## barium zinc fluoride (Cmc21, orthorhombic)
DFT-r2SCAN results
density: 5.21 g/cc
energy above the convex hull of competing phases: 2 meV/atom
E_coh: 4.58 eV atom⁻¹

## 2H delafossite silver cobalt oxide
DFT-r2SCAN results
density: 7.59 g/cc
energy above the convex hull of competing phases: -112 meV/atom
E_coh: 4.32 eV atom⁻¹